DFT results

crystal & symmetry & method & formation energy [eV per atom] \\
\hline
Fe6PtNi & P4/mmm & PBEsol & 0.01 \\